compound; symmetry; case; functional; remark; result
delafossite LuAgO2; -; n-type conduction; HSE06+SOC; -; "Seebeck coefficient at 600 K and a carrier concentration of 1e+18 cm⁻³ -517 μV/K; Seebeck coefficient at 600 K and a carrier concentration of 1e+19 cm⁻³ -321 μV/K; Seebeck coefficient at 600 K and a carrier concentration of 1e+20 cm⁻³ -143 μV/K; Seebeck coefficient at 600 K and a carrier concentration of 1e+21 cm⁻³ -41 μV/K"
CeHf7O16; #2; p-type transport; r2SCAN+SOC; -; "Seebeck coefficient at 600 K and a carrier concentration of 1e+18 cm⁻³ 724 μV/K; Seebeck coefficient at 600 K and a carrier concentration of 1e+19 cm⁻³ 525 μV/K; Seebeck coefficient at 600 K and a carrier concentration of 1e+20 cm⁻³ 326 μV/K; Seebeck coefficient at 600 K and a carrier concentration of 1e+21 cm⁻³ 119 μV/K"
Sr2LaSbO6; #14; p-type transport; HSE06+SOC; -; "Seebeck coefficient at 600 K and a carrier concentration of 1e+18 cm⁻³ 790 μV/K; Seebeck coefficient at 600 K and a carrier concentration of 1e+19 cm⁻³ 591 μV/K; Seebeck coefficient at 600 K and a carrier concentration of 1e+20 cm⁻³ 393 μV/K; Seebeck coefficient at 600 K and a carrier concentration of 1e+21 cm⁻³ 200 μV/K"
Zn2SnSiN4; #31; p-type transport; HSE06+SOC; -; "Seebeck coefficient at 600 K and a carrier concentration of 1e+18 cm⁻³ 701 μV/K; Seebeck coefficient at 600 K and a carrier concentration of 1e+19 cm⁻³ 503 μV/K; Seebeck coefficient at 600 K and a carrier concentration of 1e+20 cm⁻³ 307 μV/K; Seebeck coefficient at 600 K and a carrier concentration of 1e+21 cm⁻³ 126 μV/K"
NaBaPdH3; #194; n-type conduction; r2SCAN+SOC; -; "Seebeck coefficient at 600 K and a carrier concentration of 1e+18 cm⁻³ -716 μV/K; Seebeck coefficient at 600 K and a carrier concentration of 1e+19 cm⁻³ -518 μV/K; Seebeck coefficient at 600 K and a carrier concentration of 1e+20 cm⁻³ -322 μV/K; Seebeck coefficient at 600 K and a carrier concentration of 1e+21 cm⁻³ -146 μV/K"
YbCuBi; #186; n-type conduction; r2SCAN+SOC; The undoped crystal's own electrons and holes change the coefficient by 10 μV/K or more up to 10²¹ per cm³ at 300 K, up to 10²¹ at 600 K and up to 10²¹ at 900 K, and the second set's often at heavier doping and lower temperature too. Those values hang on the overlap, and on giving electrons and holes the same relaxation time. r2SCAN can close a real gap. HSE06 gives these bands no gap; "Seebeck coefficient at 600 K and a carrier concentration of 1e+18 cm⁻³ -70 μV/K; Seebeck coefficient at 600 K and a carrier concentration of 1e+19 cm⁻³ -70 μV/K; Seebeck coefficient at 600 K and a carrier concentration of 1e+20 cm⁻³ -69 μV/K; Seebeck coefficient at 600 K and a carrier concentration of 1e+21 cm⁻³ -60 μV/K"
BiAlO3; #26; n-type conduction; r2SCAN+SOC; -; "Seebeck coefficient at 600 K and a carrier concentration of 1e+18 cm⁻³ -534 μV/K; Seebeck coefficient at 600 K and a carrier concentration of 1e+19 cm⁻³ -337 μV/K; Seebeck coefficient at 600 K and a carrier concentration of 1e+20 cm⁻³ -155 μV/K; Seebeck coefficient at 600 K and a carrier concentration of 1e+21 cm⁻³ -44 μV/K"
N-melilite (Y2Si3O3N4); -; n-type conduction; r2SCAN+SOC; -; "Seebeck coefficient at 600 K and a carrier concentration of 1e+18 cm⁻³ -542 μV/K; Seebeck coefficient at 600 K and a carrier concentration of 1e+19 cm⁻³ -345 μV/K; Seebeck coefficient at 600 K and a carrier concentration of 1e+20 cm⁻³ -163 μV/K; Seebeck coefficient at 600 K and a carrier concentration of 1e+21 cm⁻³ -50 μV/K"
monoclinic Cu2SiS3; #9; p-type transport; r2SCAN+SOC; The undoped crystal's own electrons and holes change the coefficient by 10 μV/K or more up to 10¹⁹ per cm³ at 900 K, and the second set's often at heavier doping and lower temperature too. Those values hang on the gap, and on giving electrons and holes the same relaxation time. r2SCAN usually makes a gap too narrow. HSE06 gives these bands a gap of 1.75 eV; "Seebeck coefficient at 600 K and a carrier concentration of 1e+18 cm⁻³ 642 μV/K; Seebeck coefficient at 600 K and a carrier concentration of 1e+19 cm⁻³ 445 μV/K; Seebeck coefficient at 600 K and a carrier concentration of 1e+20 cm⁻³ 260 μV/K; Seebeck coefficient at 600 K and a carrier concentration of 1e+21 cm⁻³ 134 μV/K"
AgGaTeS; #9; p-type transport; HSE06+SOC; -; "Seebeck coefficient at 600 K and a carrier concentration of 1e+18 cm⁻³ 545 μV/K; Seebeck coefficient at 600 K and a carrier concentration of 1e+19 cm⁻³ 352 μV/K; Seebeck coefficient at 600 K and a carrier concentration of 1e+20 cm⁻³ 198 μV/K; Seebeck coefficient at 600 K and a carrier concentration of 1e+21 cm⁻³ 111 μV/K"
ZnGaAlO4; Imma; electrons; r2SCAN+SOC; -; "Seebeck coefficient at 600 K and a carrier concentration of 1e+18 cm⁻³ -435 μV/K; Seebeck coefficient at 600 K and a carrier concentration of 1e+19 cm⁻³ -242 μV/K; Seebeck coefficient at 600 K and a carrier concentration of 1e+20 cm⁻³ -87 μV/K"
LiZnSb; #216; p-type transport; r2SCAN+SOC; The undoped crystal's own electrons and holes change the coefficient by 10 μV/K or more up to 10¹⁸ per cm³ at 900 K, and the second set's often at heavier doping and lower temperature too. Those values hang on the gap, and on giving electrons and holes the same relaxation time. r2SCAN usually makes a gap too narrow. HSE06 gives these bands a gap of 1.17 eV; "Seebeck coefficient at 600 K and a carrier concentration of 1e+18 cm⁻³ 483 μV/K; Seebeck coefficient at 600 K and a carrier concentration of 1e+19 cm⁻³ 290 μV/K; Seebeck coefficient at 600 K and a carrier concentration of 1e+20 cm⁻³ 128 μV/K"
Ag2CdGeTe3Se; #8; n-type conduction; r2SCAN+SOC; The undoped crystal's own electrons and holes change the coefficient by 10 μV/K or more up to 10¹⁹ per cm³ at 600 K and up to 10¹⁹ at 900 K, and the second set's often at heavier doping and lower temperature too. Those values hang on the gap, and on giving electrons and holes the same relaxation time. r2SCAN usually makes a gap too narrow. HSE06 gives these bands a gap of 0.50 eV; "Seebeck coefficient at 600 K and a carrier concentration of 1e+18 cm⁻³ -145 μV/K; Seebeck coefficient at 600 K and a carrier concentration of 1e+19 cm⁻³ -190 μV/K; Seebeck coefficient at 600 K and a carrier concentration of 1e+20 cm⁻³ -111 μV/K"
Rb2PtC2; P-3m1; holes; r2SCAN+SOC; The undoped crystal's own electrons and holes change the coefficient by 10 μV/K or more up to 10¹⁹ per cm³ at 900 K, and the second set's often at heavier doping and lower temperature too. Those values hang on the gap, and on giving electrons and holes the same relaxation time. r2SCAN usually makes a gap too narrow. HSE06 gives these bands a gap of 1.49 eV; "Seebeck coefficient at 600 K and a carrier concentration of 1e+18 cm⁻³ 717 μV/K; Seebeck coefficient at 600 K and a carrier concentration of 1e+19 cm⁻³ 520 μV/K; Seebeck coefficient at 600 K and a carrier concentration of 1e+20 cm⁻³ 321 μV/K; Seebeck coefficient at 600 K and a carrier concentration of 1e+21 cm⁻³ 110 μV/K"
diopside (CaMgSi2O6); -; n-type conduction; HSE06+SOC; -; "Seebeck coefficient at 600 K and a carrier concentration of 1e+18 cm⁻³ -479 μV/K; Seebeck coefficient at 600 K and a carrier concentration of 1e+19 cm⁻³ -284 μV/K; Seebeck coefficient at 600 K and a carrier concentration of 1e+20 cm⁻³ -114 μV/K"
NH4AsO2; P21/c; holes; HSE06+SOC; -; "Seebeck coefficient at 600 K and a carrier concentration of 1e+18 cm⁻³ 750 μV/K; Seebeck coefficient at 600 K and a carrier concentration of 1e+19 cm⁻³ 552 μV/K; Seebeck coefficient at 600 K and a carrier concentration of 1e+20 cm⁻³ 354 μV/K; Seebeck coefficient at 600 K and a carrier concentration of 1e+21 cm⁻³ 161 μV/K"
Ag3GeF7; Cm; electrons; HSE06+SOC; -; "Seebeck coefficient at 600 K and a carrier concentration of 1e+18 cm⁻³ -512 μV/K; Seebeck coefficient at 600 K and a carrier concentration of 1e+19 cm⁻³ -316 μV/K; Seebeck coefficient at 600 K and a carrier concentration of 1e+20 cm⁻³ -138 μV/K"
eta-Ta2N3; Pnma; electrons; r2SCAN+SOC; The undoped crystal's own electrons and holes change the coefficient by 10 μV/K or more up to 10²¹ per cm³ at 300 K, up to 10²¹ at 600 K and up to 10²¹ at 900 K, and the second set's often at heavier doping and lower temperature too. Those values, of which some even have their sign reversed, hang on the overlap, and on giving electrons and holes the same relaxation time. r2SCAN can close a real gap. HSE06 gives these bands no gap; "Seebeck coefficient at 600 K and a carrier concentration of 1e+18 cm⁻³ 11 μV/K; Seebeck coefficient at 600 K and a carrier concentration of 1e+19 cm⁻³ 11 μV/K; Seebeck coefficient at 600 K and a carrier concentration of 1e+20 cm⁻³ 11 μV/K; Seebeck coefficient at 600 K and a carrier concentration of 1e+21 cm⁻³ 12 μV/K"
wurtzite-stannite Cu2HgGeS4; -; p-type transport; HSE06+SOC; -; "Seebeck coefficient at 600 K and a carrier concentration of 1e+18 cm⁻³ 658 μV/K; Seebeck coefficient at 600 K and a carrier concentration of 1e+19 cm⁻³ 461 μV/K; Seebeck coefficient at 600 K and a carrier concentration of 1e+20 cm⁻³ 270 μV/K; Seebeck coefficient at 600 K and a carrier concentration of 1e+21 cm⁻³ 114 μV/K"
BaAl2P2; #14; n-type conduction; HSE06+SOC; -; "Seebeck coefficient at 600 K and a carrier concentration of 1e+18 cm⁻³ -652 μV/K; Seebeck coefficient at 600 K and a carrier concentration of 1e+19 cm⁻³ -454 μV/K; Seebeck coefficient at 600 K and a carrier concentration of 1e+20 cm⁻³ -263 μV/K; Seebeck coefficient at 600 K and a carrier concentration of 1e+21 cm⁻³ -107 μV/K"
SrZrN2; #166; p-type transport; HSE06+SOC; -; "Seebeck coefficient at 600 K and a carrier concentration of 1e+18 cm⁻³ 575 μV/K; Seebeck coefficient at 600 K and a carrier concentration of 1e+19 cm⁻³ 379 μV/K; Seebeck coefficient at 600 K and a carrier concentration of 1e+20 cm⁻³ 197 μV/K; Seebeck coefficient at 600 K and a carrier concentration of 1e+21 cm⁻³ 95 μV/K"
BaCdP2O7; #2; n-type conduction; HSE06+SOC; -; "Seebeck coefficient at 600 K and a carrier concentration of 1e+18 cm⁻³ -511 μV/K; Seebeck coefficient at 600 K and a carrier concentration of 1e+19 cm⁻³ -315 μV/K; Seebeck coefficient at 600 K and a carrier concentration of 1e+20 cm⁻³ -139 μV/K"
C7H9N2NaO6; P-1; electrons; HSE06+SOC; The electrons are so heavy that they may hop rather than move in bands, which the calculation assumes; "Seebeck coefficient at 600 K and a carrier concentration of 1e+18 cm⁻³ -788 μV/K; Seebeck coefficient at 600 K and a carrier concentration of 1e+19 cm⁻³ -589 μV/K; Seebeck coefficient at 600 K and a carrier concentration of 1e+20 cm⁻³ -391 μV/K; Seebeck coefficient at 600 K and a carrier concentration of 1e+21 cm⁻³ -191 μV/K"
Bi2MgF12; #2; n-type conduction; r2SCAN+SOC; -; "Seebeck coefficient at 600 K and a carrier concentration of 1e+18 cm⁻³ -581 μV/K; Seebeck coefficient at 600 K and a carrier concentration of 1e+19 cm⁻³ -383 μV/K; Seebeck coefficient at 600 K and a carrier concentration of 1e+20 cm⁻³ -196 μV/K; Seebeck coefficient at 600 K and a carrier concentration of 1e+21 cm⁻³ -56 μV/K"
NdBi2O4I; #123; n-type conduction; r2SCAN+SOC; -; "Seebeck coefficient at 600 K and a carrier concentration of 1e+18 cm⁻³ -426 μV/K; Seebeck coefficient at 600 K and a carrier concentration of 1e+19 cm⁻³ -234 μV/K; Seebeck coefficient at 600 K and a carrier concentration of 1e+20 cm⁻³ -83 μV/K"
HfS2; #11; p-type transport; r2SCAN+SOC; -; "Seebeck coefficient at 600 K and a carrier concentration of 1e+18 cm⁻³ 655 μV/K; Seebeck coefficient at 600 K and a carrier concentration of 1e+19 cm⁻³ 458 μV/K; Seebeck coefficient at 600 K and a carrier concentration of 1e+20 cm⁻³ 271 μV/K; Seebeck coefficient at 600 K and a carrier concentration of 1e+21 cm⁻³ 130 μV/K"
Cu3VTe2Se2; Cmm2; electrons; r2SCAN+SOC; The undoped crystal's own electrons and holes change the coefficient by 10 μV/K or more up to 10¹⁸ per cm³ at 600 K and up to 10²⁰ at 900 K, and the second set's often at heavier doping and lower temperature too. Those values, of which some even have their sign reversed, hang on the gap, and on giving electrons and holes the same relaxation time. r2SCAN usually makes a gap too narrow; "Seebeck coefficient at 600 K and a carrier concentration of 1e+18 cm⁻³ -415 μV/K; Seebeck coefficient at 600 K and a carrier concentration of 1e+19 cm⁻³ -576 μV/K; Seebeck coefficient at 600 K and a carrier concentration of 1e+20 cm⁻³ -385 μV/K; Seebeck coefficient at 600 K and a carrier concentration of 1e+21 cm⁻³ -201 μV/K"
Rb2PbCl6; #225; n-type conduction; HSE06+SOC; -; "Seebeck coefficient at 600 K and a carrier concentration of 1e+18 cm⁻³ -470 μV/K; Seebeck coefficient at 600 K and a carrier concentration of 1e+19 cm⁻³ -275 μV/K; Seebeck coefficient at 600 K and a carrier concentration of 1e+20 cm⁻³ -109 μV/K"
Ba2H3Br; P-3m1; electrons; HSE06+SOC; -; "Seebeck coefficient at 600 K and a carrier concentration of 1e+18 cm⁻³ -621 μV/K; Seebeck coefficient at 600 K and a carrier concentration of 1e+19 cm⁻³ -424 μV/K; Seebeck coefficient at 600 K and a carrier concentration of 1e+20 cm⁻³ -234 μV/K; Seebeck coefficient at 600 K and a carrier concentration of 1e+21 cm⁻³ -100 μV/K"
HgCdTe2; P-4m2; electrons; HSE06+SOC; -; "Seebeck coefficient at 600 K and a carrier concentration of 1e+18 cm⁻³ -210 μV/K; Seebeck coefficient at 600 K and a carrier concentration of 1e+19 cm⁻³ -83 μV/K"
SrLaAsTe; #160; p-type transport; HSE06+SOC; -; "Seebeck coefficient at 600 K and a carrier concentration of 1e+18 cm⁻³ 523 μV/K; Seebeck coefficient at 600 K and a carrier concentration of 1e+19 cm⁻³ 330 μV/K; Seebeck coefficient at 600 K and a carrier concentration of 1e+20 cm⁻³ 162 μV/K; Seebeck coefficient at 600 K and a carrier concentration of 1e+21 cm⁻³ 62 μV/K"
C14H12CdN8S2; #2; p-type transport; HSE06+SOC; -; "Seebeck coefficient at 600 K and a carrier concentration of 1e+18 cm⁻³ 667 μV/K; Seebeck coefficient at 600 K and a carrier concentration of 1e+19 cm⁻³ 468 μV/K; Seebeck coefficient at 600 K and a carrier concentration of 1e+20 cm⁻³ 270 μV/K; Seebeck coefficient at 600 K and a carrier concentration of 1e+21 cm⁻³ 70 μV/K"